Simulation summary

DD-PBE0 on HSE06 geometries gives lead incorporated on the zirconium sublattice (Pb_{Zr}) in m-ZrO2 (charge -1, spin 1/2, about C1 symmetry, nucleus: Zr with 7 O at 2.00 to 2.28 Å, 3.95 Å from the atom with the most spin) (remark: this charge is never the stable one; the isotropic part is numerically unsure by about 3 MHz; the isotropic part lacks core polarization) an a_iso(⁹¹Zr) of -3.24 MHz.

DD-PBE0 on HSE06 geometries predicts that C on O's site next to La on Hf's site in HfZrO4 (Pc) (polar orthorhombic phase, Hf and Zr in alternate (001) planes, charge 0, spin 1/2, on the O site with 2 Hf and 2 Zr at a mean 2.19 Å, about C1 symmetry, nucleus: Zr with 6 O at 2.05 to 2.18 Å and 1 C at 2.59 Å, 2.59 Å from the atom with the most spin) (remark: this charge is never the stable one; the isotropic part is numerically unsure by about 3 MHz; the isotropic part lacks core polarization) has an a_iso(⁹¹Zr) of -33.5 MHz.